Computed values

[HSE06] trigonal Te (P3_121), substitutional nitrogen impurity (N_Te), μi = μi(pure element) for every species (remark: an unsure finite-size correction; not checked against measurements): formation energy ΔEf with the Fermi level at the center of the bandgap = 2.97 eV, defect charge state q (EF at midgap) = -1 e, formation energy at the VBM for charge state 0 = 3.23 eV, formation energy at the VBM for charge state -1 = 3.33 eV
[r2SCAN with HSE06 band edges + a polaron self-interaction correction] GaAs, nitrogen at an interstitial site (N_i), μi = μi(pure element) for every species (remark: a lower state may be missing; not checked against measurements): formation energy ΔEf with the Fermi level at the center of the bandgap = 2.87 eV, defect charge state q (EF at midgap) = 0.00 e